Computed values

| compound | symmetry | functional | V/N [Å³/atom] |
|---|---|---|---|
| ZrZn5Ga | P4/mmm | DFT (PBEsol) | 16.7 |